Calculated properties

- Cd3InGa8 in P-4m2: PBEsol average volume per atom 20.1 Å³/atom
- CsAlSe3 in Cc, +0.8% biaxial strain in the (001) plane: B3LYP average volume per atom 38.4 Å³/atom
- KCa2InBr6 in R3: PET-MAD-S 1.6 (machine-learned potential) average volume per atom 35.0 Å³/atom
- Cu2CdSnSe2S2 in Fmm2: r2SCAN50 average volume per atom 22.8 Å³/atom